* amorphous Al$_{2}$O$_{3}$ slab terminated by 7.2 F per nm², tetrakis(ethylmethylamido)hafnium adsorbed, simulation cell cross-section 2.22 nm²: r²SCAN+rVV10 (remark: includes a rearrangement of the surface; one patch of a glass that a learned potential made; the slab has a lower form) minimum interatomic distance between N of the adsorbed molecule and Al of the substrate surface 1.94 angstrom, minimum interatomic distance between Hf of the adsorbed molecule and F of the substrate surface 2.14 angstrom, maximum fractional increase in the molecule's Hf-N bond length upon adsorption 11 %, net Bader charge of the adsorbed molecule 0.05 e